Computed values

| Formula | Symmetry | Case | Functional | Remark | γ$_{surf}$ [J m⁻²] |
|---|---|---|---|---|---|
| InSn$_{2}$Te$_{3}$(11-20) surface | #164 | 4.4 Å thick layer | HSE06 | doubtful: it includes the strain energy of another functional's geometry | 0.15 |
| Na2CrF4 | P21/c | (010) surface, 14.0 Å film | PBEsol+SOC | doubtful: it includes the strain energy of another functional's geometry | 0.40 |
| tetragonal CePdAl$_{3}$(100) surface | - | 4.3 Å thick layer | PBEsol | - | 1.52 |
| YScRuAg(110) surface | #99 | 11.7 Å thick layer | optB88-vdW | doubtful: it includes the strain energy of another functional's geometry | 1.51 |
| Zr$_{6}$CN$_{2}$(10-10) surface | #162 | 4.9 Å thick layer | PBEsol | - | 2.06 |
| indium antimonide (InSb) | #136 | (101) facet, 12.0 Å thick layer | GAM | doubtful: it includes the strain energy of another functional's geometry | 0.29 |
| Ta2Mo5 | R-3m | (0001) surface, 6.4 Å film | HSEsol+SOC | doubtful: it includes the strain energy of another functional's geometry | 3.59 |
| Ir$_{2}$CoNi(100) surface | #119 | 3.6 Å thick layer | MACE-MPA-0 (machine-learned potential) | - | 2.37 |
| scheelite-type CaMoO4 | I41/a | (101) surface, 9.5 Å film | vdW-DF2 | doubtful: it includes the strain energy of another functional's geometry | 0.70 |
| LaUAs$_{2}$(110) surface | #123 | 8.8 Å thick layer | PBEsol+D3(BJ) | doubtful: it includes the strain energy of another functional's geometry | 1.29 |
| LaYCo2 | Amm2 | (010) surface, 10.0 Å film | optB86b-vdW | doubtful: it includes the strain energy of another functional's geometry | 1.53 |
| lanthanum tantalate (LaTaO$_{4}$) | #88 | (101) facet, 4.9 Å thick layer | vdW-DF-C09 | doubtful: it includes the strain energy of another functional's geometry | 1.19 |